Relaxed structures from a DFT study of interstitial N at the Si core of the 90° Shockley partial in SiC (F-43m)

They can include metastable forms and reference structures, such as a clean host or a free molecule. Learned potentials proposed many of the starting structures, and made any amorphous part.

The defect in the dipole's cell (C288NSi288, charge -1), relaxed in r2SCAN:
577
Lattice="15.0888 -15.1411 0.0158 16.9147 15.1411 -0.0209 0 0 12.3218" pbc="T T T"
C 12.055 -10.409 0.013
C 17.4 -10.404 0.009
Si 13.84 -9.775 0.014
Si 19.158 -9.76 0.009
C 8.44 -7.877 0.02
C 13.822 -7.88 0.017
C 19.141 -7.881 0.009
Si 15.608 -7.254 0.013
Si 20.907 -7.26 0.005
Si 10.233 -7.218 0.019
C 15.642 -5.364 0.016
C 20.925 -5.384 0.009
C 10.253 -5.294 0.022
Si 22.696 -4.785 0.022
Si 6.595 -4.687 0.011
Si 12.079 -4.693 0.024
Si 17.429 -4.737 0.01
C 22.749 -2.898 0.023
C 27.841 -2.911 0.004
C 6.516 -2.798 0.001
C 12.173 -2.806 0.037
C 17.535 -2.847 0.008
Si 14.023 -2.185 0.02
C 2.587 -0.317 0.004
C 14.324 -0.306 0.007
Si 10.854 0.409 0.024
C 16.29 2.213 -0.005
C 27.27 2.162 0.004
Si 29.047 2.835 -0.007
Si 12.805 2.879 -0.002
C 18.157 4.733 -0.002
C 23.55 4.683 0.028
C 12.86 4.758 -0.001
Si 25.352 5.337 0.006
Si 14.624 5.373 -0.001
Si 19.95 5.353 0.003
C 14.63 7.254 0.003
C 19.964 7.251 0.001
Si 11.1 7.862 0.015
Si 16.394 7.885 -0.003
Si 21.753 7.887 0.007
C 11.077 9.724 0.044
C 16.352 9.772 -0.008
C 21.723 9.787 -0.004
Si 12.823 10.361 0.003
Si 18.115 10.403 -0.011
Si 23.546 2.758 0.064
Si 24.519 -2.32 0.168
C 25.055 -0.496 0.603
C 26.59 -0.489 1.313
Si 8.729 0.538 1.333
C 13.055 -12.932 1.545
Si 14.82 -12.297 1.549
C 20.044 -10.398 1.541
Si 16.512 -9.776 1.55
C 21.777 -7.89 1.543
Si 18.264 -7.259 1.548
Si 23.545 -7.291 1.549
C 18.291 -5.375 1.548
Si 20.065 -4.757 1.548
Si 9.336 -4.61 1.547
C 20.147 -2.871 1.542
C 3.779 -2.844 1.542
C 9.338 -2.632 1.53
Si 5.549 -2.188 1.541
Si 16.687 -2.204 1.547
C 22.172 -0.381 1.49
C 5.231 -0.306 1.539
C 11.786 -0.282 1.518
C 16.937 -0.318 1.534
Si 3.447 0.321 1.535
Si 18.759 0.309 1.502
Si 30.175 0.314 1.508
C 3.271 2.215 1.53
C 13.662 2.234 1.534
C 18.963 2.198 1.528
C 8.446 2.391 1.461
Si 20.795 2.802 1.533
Si 5.014 2.861 1.523
Si 15.432 2.853 1.533
Si 10.191 3.011 1.483
C 15.499 4.742 1.538
C 20.846 4.706 1.542
C 26.244 4.671 1.54
C 10.217 4.849 1.511
Si 6.707 5.388 1.518
Si 11.993 5.4 1.535
Si 17.274 5.366 1.537
C 22.661 7.247 1.55
C 17.284 7.256 1.538
Si 13.747 7.882 1.544
Si 19.061 7.881 1.538
C 13.71 9.758 1.546
C 19.021 9.774 1.532
Si 15.457 10.398 1.534
Si 20.796 10.408 1.532
C 15.364 12.284 1.521
Si 17.103 12.929 1.519
C 16.887 14.821 1.514
C 14.741 -10.407 1.551
Si 11.131 -9.795 1.555
C 11.125 -7.876 1.556
C 16.493 -7.889 1.55
Si 7.54 -7.229 1.56
Si 12.926 -7.243 1.558
C 23.539 -5.442 1.558
C 7.531 -5.301 1.552
C 12.956 -5.341 1.565
Si 25.287 -4.834 1.623
Si 14.764 -4.723 1.557
C 14.868 -2.832 1.563
Si 21.921 -2.272 1.554
Si 26.962 -2.325 1.552
Si 11.289 -2.097 1.56
Si 13.506 0.344 1.551
Si 26.271 2.732 1.551
Si 22.653 5.327 1.567
C 11.99 7.261 1.551
C 25.26 -2.99 1.713
C 24.385 2.109 1.656
Si 23.919 0.234 1.868
Si 10.714 0.662 2.606
C 7.868 -0.23 2.946
C 29.278 -0.333 3.008
Si 6.093 0.347 3.042
Si 21.339 0.268 3.019
Si 27.402 0.269 2.961
C 11.076 2.416 3.011
Si 7.618 2.919 3.03
C 15.723 -12.93 3.086
Si 17.479 -12.297 3.086
C 12.051 -10.417 3.091
C 17.402 -10.411 3.087
Si 13.836 -9.78 3.089
Si 19.161 -9.778 3.082
C 8.436 -7.883 3.099
C 13.822 -7.886 3.092
C 19.136 -7.901 3.085
Si 15.607 -7.257 3.09
Si 20.897 -7.281 3.083
Si 10.228 -7.216 3.091
C 15.642 -5.367 3.091
C 20.902 -5.421 3.087
C 10.238 -5.286 3.087
Si 22.666 -4.846 3.092
Si 6.592 -4.696 3.092
Si 12.062 -4.682 3.103
Si 17.428 -4.739 3.087
C 22.674 -3.019 3.089
C 17.531 -2.851 3.084
C 27.845 -2.898 3.1
C 6.514 -2.805 3.083
C 12.129 -2.776 3.123
Si 2.855 -2.209 3.084
Si 13.999 -2.179 3.102
Si 19.321 -2.226 3.079
Si 8.313 -2.086 3.059
C 2.626 -0.319 3.082
C 14.272 -0.301 3.116
C 19.546 -0.337 3.058
Si 0.829 0.319 3.069
Si 16.087 0.322 3.089
C 5.898 2.237 3.057
C 16.284 2.212 3.076
C 21.659 2.155 3.096
C 27.245 2.167 3.064
Si 18.083 2.836 3.072
Si 29.035 2.824 3.06
Si 12.829 2.916 3.059
C 18.155 4.729 3.076
C 23.545 4.68 3.129
C 7.59 4.785 3.059
C 12.873 4.785 3.075
Si 19.949 5.348 3.081
Si 25.351 5.331 3.087
Si 9.348 5.402 3.07
Si 14.632 5.386 3.077
C 19.961 7.247 3.079
C 9.338 7.258 3.082
C 14.635 7.263 3.083
Si 11.106 7.853 3.1
Si 16.396 7.889 3.079
Si 21.75 7.881 3.085
C 11.087 9.706 3.128
C 16.354 9.775 3.075
C 21.719 9.782 3.075
Si 12.823 10.363 3.092
Si 18.116 10.404 3.071
C 18.014 12.292 3.062
Si 14.462 12.92 3.053
Si 23.533 2.758 3.185
Si 24.353 -2.346 3.266
C 23.843 -0.512 3.731
N 10.281 -0.02 4.089
C 22.305 -0.502 4.403
C 26.733 -0.377 4.546
Si 8.643 0.44 4.481
C 13.043 -12.936 4.62
Si 14.816 -12.301 4.624
C 14.738 -10.411 4.629
C 20.049 -10.398 4.619
Si 11.148 -9.774 4.631
Si 16.51 -9.78 4.626
C 11.134 -7.866 4.628
C 16.489 -7.892 4.628
C 21.78 -7.885 4.624
Si 18.261 -7.263 4.623
Si 23.547 -7.283 4.638
Si 7.533 -7.239 4.641
Si 12.931 -7.243 4.629
C 18.286 -5.383 4.626
C 23.541 -5.426 4.645
C 7.522 -5.321 4.635
C 12.962 -5.35 4.631
Si 20.058 -4.771 4.624
Si 14.766 -4.728 4.63
Si 9.325 -4.649 4.628
C 20.133 -2.896 4.621
C 3.789 -2.842 4.627
C 14.874 -2.84 4.629
C 9.321 -2.716 4.622
Si 21.903 -2.329 4.611
Si 26.956 -2.268 4.63
Si 5.561 -2.185 4.623
Si 16.687 -2.206 4.622
C 5.282 -0.299 4.613
C 16.931 -0.32 4.62
Si 3.485 0.324 4.612
Si 18.735 0.312 4.602
Si 30.156 0.312 4.568
Si 13.364 0.362 4.632
C 3.284 2.215 4.607
C 13.632 2.242 4.612
C 18.947 2.202 4.616
C 8.489 2.303 4.574
Si 15.421 2.849 4.614
Si 20.773 2.816 4.62
Si 26.34 2.81 4.636
Si 5.026 2.859 4.598
Si 10.236 2.923 4.594
C 15.496 4.741 4.619
C 20.836 4.715 4.627
C 26.278 4.714 4.623
C 10.231 4.787 4.612
Si 22.643 5.335 4.65
Si 6.711 5.391 4.597
Si 11.996 5.386 4.622
Si 17.274 5.364 4.618
C 22.654 7.248 4.631
C 11.99 7.25 4.638
C 17.285 7.256 4.619
Si 13.749 7.876 4.625
Si 19.063 7.881 4.619
C 13.713 9.75 4.626
C 19.025 9.775 4.614
Si 15.459 10.4 4.614
Si 20.801 10.408 4.614
C 15.365 12.29 4.6
Si 17.106 12.932 4.599
C 16.89 14.823 4.579
Si 25.297 -4.823 4.683
C 25.275 -2.971 4.738
Si 11.246 -2.187 4.705
C 24.558 2.143 4.74
C 11.477 -0.334 4.912
Si 24.987 0.261 4.952
Si 21.512 0.258 6.046
Si 8.324 -2.144 6.142
C 7.906 -0.28 6.057
C 14.257 -0.311 6.15
C 19.635 -0.34 6.098
C 29.36 -0.336 6.121
Si 0.834 0.321 6.147
Si 16.074 0.322 6.144
Si 27.567 0.267 6.079
Si 6.12 0.356 6.146
C 5.904 2.245 6.139
C 21.691 2.156 6.136
Si 7.619 2.926 6.109
C 7.591 4.786 6.133
Si 9.353 5.394 6.148
C 18.027 12.3 6.144
Si 14.468 12.911 6.141
C 15.723 -12.928 6.162
Si 17.479 -12.295 6.159
C 12.054 -10.411 6.172
C 17.403 -10.406 6.163
Si 13.839 -9.777 6.17
Si 19.161 -9.763 6.153
C 8.437 -7.884 6.182
C 13.821 -7.884 6.171
C 19.141 -7.883 6.16
Si 15.607 -7.256 6.169
Si 20.907 -7.259 6.161
Si 10.233 -7.232 6.17
C 15.641 -5.366 6.17
C 20.925 -5.383 6.167
C 10.255 -5.32 6.159
Si 22.696 -4.786 6.182
Si 6.596 -4.698 6.176
Si 12.084 -4.728 6.182
Si 17.428 -4.738 6.165
C 12.187 -2.857 6.193
C 22.75 -2.899 6.184
C 27.842 -2.911 6.166
C 6.522 -2.806 6.173
C 17.535 -2.848 6.161
Si 2.874 -2.201 6.168
Si 14.015 -2.202 6.167
Si 19.332 -2.223 6.151
C 2.656 -0.311 6.162
C 16.275 2.212 6.156
C 27.27 2.161 6.165
C 11.087 2.348 6.166
Si 18.077 2.84 6.154
Si 23.544 2.756 6.225
Si 29.047 2.834 6.152
Si 12.834 2.906 6.165
C 18.153 4.733 6.16
C 23.548 4.681 6.19
C 12.873 4.774 6.167
Si 25.35 5.333 6.167
Si 14.633 5.382 6.162
Si 19.948 5.353 6.165
C 9.341 7.249 6.159
C 14.636 7.261 6.166
C 19.963 7.251 6.163
Si 11.104 7.858 6.18
Si 16.399 7.89 6.16
Si 21.752 7.885 6.168
C 11.079 9.722 6.208
C 16.359 9.778 6.156
C 21.724 9.787 6.159
Si 12.824 10.36 6.165
Si 18.123 10.41 6.153
Si 24.519 -2.321 6.329
Si 10.96 0.515 6.474
C 25.055 -0.496 6.764
Si 8.837 0.519 7.445
C 26.589 -0.489 7.474
C 9.415 -2.733 7.648
C 22.171 -0.381 7.648
C 13.058 -12.931 7.703
Si 14.823 -12.296 7.704
C 14.742 -10.406 7.708
C 20.039 -10.374 7.687
Si 11.131 -9.798 7.715
Si 16.512 -9.776 7.705
C 11.126 -7.881 7.714
C 16.491 -7.888 7.708
C 21.776 -7.881 7.698
Si 12.929 -7.257 7.718
Si 18.263 -7.258 7.703
Si 23.545 -7.29 7.71
Si 7.543 -7.228 7.724
C 12.964 -5.366 7.724
C 18.29 -5.374 7.705
C 23.538 -5.441 7.719
C 7.546 -5.297 7.715
Si 20.063 -4.755 7.706
Si 9.366 -4.657 7.69
Si 14.767 -4.731 7.713
C 20.146 -2.87 7.7
C 3.823 -2.814 7.715
C 14.877 -2.838 7.711
Si 21.92 -2.271 7.713
Si 26.961 -2.325 7.713
Si 11.351 -2.162 7.721
Si 16.692 -2.206 7.7
Si 5.612 -2.142 7.727
C 5.361 -0.255 7.742
C 16.94 -0.318 7.675
Si 3.506 0.339 7.706
Si 13.528 0.326 7.741
Si 18.761 0.309 7.652
Si 30.18 0.315 7.663
C 3.274 2.224 7.684
C 13.657 2.222 7.707
C 18.963 2.199 7.686
C 8.457 2.335 7.655
Si 26.271 2.731 7.712
Si 20.795 2.804 7.692
Si 5 2.894 7.668
Si 15.431 2.851 7.704
Si 10.207 2.956 7.698
C 15.499 4.74 7.703
C 20.847 4.709 7.703
C 26.244 4.669 7.701
C 10.225 4.805 7.701
Si 22.654 5.33 7.728
Si 6.704 5.4 7.668
Si 11.993 5.387 7.706
Si 17.276 5.369 7.701
C 11.989 7.251 7.717
C 17.289 7.261 7.701
C 22.665 7.252 7.712
Si 13.746 7.877 7.707
Si 19.069 7.892 7.701
C 13.71 9.755 7.708
C 19.037 9.788 7.696
Si 15.459 10.398 7.696
Si 20.818 10.431 7.697
C 15.367 12.285 7.682
Si 17.107 12.932 7.679
C 16.897 14.823 7.662
Si 25.287 -4.834 7.785
C 11.805 -0.318 7.845
C 24.385 2.109 7.816
C 25.259 -2.99 7.874
Si 23.919 0.235 8.028
C 9.122 -0.271 9.139
Si 27.403 0.269 9.12
C 15.719 -12.927 9.243
Si 17.472 -12.29 9.244
C 17.399 -10.406 9.245
Si 19.155 -9.766 9.239
C 19.132 -7.892 9.243
Si 20.894 -7.273 9.24
C 20.9 -5.414 9.245
Si 17.428 -4.739 9.247
C 22.672 -3.015 9.248
C 17.531 -2.85 9.243
Si 2.864 -2.199 9.243
Si 19.321 -2.224 9.238
Si 8.61 -2.093 9.219
C 2.624 -0.308 9.224
C 19.548 -0.335 9.213
C 29.279 -0.332 9.163
Si 0.827 0.322 9.218
Si 16.131 0.32 9.244
Si 21.34 0.269 9.177
C 11.021 2.242 9.23
C 16.296 2.212 9.239
C 27.246 2.168 9.224
C 5.828 2.349 9.225
Si 18.091 2.841 9.234
Si 29.036 2.825 9.219
Si 12.795 2.856 9.243
Si 7.579 2.958 9.189
C 12.849 4.74 9.243
C 18.162 4.736 9.238
C 7.579 4.812 9.207
Si 25.353 5.333 9.249
Si 9.343 5.405 9.234
Si 14.619 5.364 9.242
Si 19.957 5.359 9.243
C 14.627 7.248 9.245
C 9.336 7.26 9.241
C 19.976 7.265 9.24
Si 16.393 7.883 9.24
Si 21.77 7.907 9.247
C 16.355 9.772 9.236
C 21.759 9.829 9.238
Si 18.12 10.407 9.233
C 18.02 12.296 9.221
Si 14.461 12.92 9.212
C 12.051 -10.416 9.252
Si 13.838 -9.781 9.251
C 8.441 -7.881 9.261
C 13.823 -7.888 9.257
Si 15.608 -7.257 9.251
Si 10.235 -7.222 9.256
C 15.642 -5.367 9.253
C 10.254 -5.298 9.253
Si 22.664 -4.841 9.251
Si 12.082 -4.707 9.265
Si 6.651 -4.632 9.259
C 27.844 -2.899 9.26
C 12.177 -2.821 9.28
C 6.644 -2.668 9.255
Si 14.033 -2.189 9.261
C 14.354 -0.312 9.271
Si 10.907 0.343 9.3
C 21.661 2.157 9.255
Si 23.534 2.76 9.345
C 23.547 4.683 9.289
Si 11.104 7.852 9.261
C 11.087 9.705 9.288
Si 12.822 10.362 9.253
Si 24.352 -2.344 9.426
Si 6.041 0.498 9.367
C 23.843 -0.51 9.891
Si 8.126 0.524 10.484
C 22.303 -0.5 10.565
C 26.734 -0.375 10.705
Si 30.151 0.312 10.723
C 8.431 2.343 10.72
C 16.881 14.824 10.729
C 13.04 -12.935 10.781
Si 14.814 -12.3 10.785
C 14.738 -10.41 10.792
C 20.031 -10.368 10.789
Si 11.15 -9.771 10.796
Si 16.51 -9.778 10.789
C 11.136 -7.861 10.798
C 16.49 -7.89 10.792
C 21.774 -7.872 10.78
Si 18.261 -7.262 10.788
Si 23.541 -7.272 10.793
Si 7.543 -7.225 10.801
Si 12.934 -7.242 10.799
C 18.285 -5.381 10.79
C 23.539 -5.418 10.802
C 7.546 -5.296 10.799
C 12.966 -5.348 10.805
Si 20.057 -4.769 10.786
Si 25.296 -4.82 10.842
Si 14.77 -4.727 10.797
Si 9.359 -4.64 10.805
C 20.132 -2.894 10.783
C 3.797 -2.835 10.779
C 14.882 -2.839 10.8
C 9.402 -2.716 10.815
Si 21.902 -2.327 10.772
Si 26.956 -2.267 10.79
Si 16.696 -2.204 10.788
Si 5.569 -2.144 10.784
Si 11.312 -2.137 10.829
C 5.151 -0.287 10.807
C 11.695 -0.277 10.82
C 16.959 -0.319 10.785
Si 3.412 0.329 10.787
Si 13.482 0.336 10.799
Si 18.75 0.313 10.765
C 3.253 2.224 10.775
C 13.646 2.224 10.782
C 18.957 2.205 10.777
Si 15.427 2.847 10.778
Si 20.779 2.82 10.78
Si 26.342 2.812 10.797
Si 4.981 2.902 10.776
Si 10.188 2.903 10.766
C 15.496 4.736 10.78
C 20.842 4.721 10.787
C 26.281 4.716 10.784
C 10.214 4.776 10.766
Si 22.648 5.343 10.81
Si 6.697 5.409 10.754
Si 11.981 5.372 10.785
Si 17.275 5.365 10.779
C 11.984 7.241 10.797
C 17.287 7.256 10.779
C 22.664 7.26 10.792
Si 13.743 7.869 10.786
Si 19.066 7.885 10.78
C 13.71 9.744 10.786
C 19.03 9.778 10.773
Si 15.455 10.397 10.773
Si 20.809 10.421 10.774
C 15.361 12.287 10.758
Si 17.101 12.931 10.755
C 25.274 -2.968 10.898
C 24.56 2.145 10.9
Si 24.988 0.263 11.112
C 7.793 -0.237 12.182
Si 21.513 0.259 12.21
Si 27.568 0.268 12.24
C 15.712 -12.929 12.328
Si 17.467 -12.292 12.331
Si 2.852 -2.205 12.32
Si 19.333 -2.222 12.317
Si 8.316 -2.075 12.287
C 19.638 -0.339 12.266
C 29.361 -0.335 12.282
Si 0.8 0.318 12.311
Si 6.018 0.346 12.317
Si 16.106 0.322 12.314
C 5.868 2.246 12.295
C 21.693 2.158 12.298
C 11.049 2.312 12.31
Si 18.085 2.842 12.314
Si 7.579 2.949 12.268
C 7.573 4.807 12.283
Si 9.336 5.412 12.294
C 9.333 7.263 12.309
C 18.012 12.292 12.298
Si 14.467 12.911 12.3
